Simulation summary

## wolframite-type FeMoO4 (P2/c), (110) surface, 10.7 Å film
r²SCAN results
remark: doubtful: it includes the strain energy of another functional's geometry
surface energy σ: 1.6 J m-2

## Sc₂GeTe (R3m), (11-20)-oriented surface, 5.9 Å thick layer
MS-B86bl results
remark: doubtful: it includes the strain energy of another functional's geometry
surface energy σ: 1.1 J m-2

## Sr₂CaGa₂Ge₂ (Immm), (010)-oriented surface, 11.6 Å thick layer
optB88-vdW results
remark: doubtful: it includes the strain energy of another functional's geometry
surface energy σ: 1.0 J m-2

## SrAu₂AgZn₂ (P-3m1), (11-20)-oriented surface, 4.5 Å thick layer
SevenNet-l3i5 (machine-learned potential) results
surface energy σ: 0.6 J m-2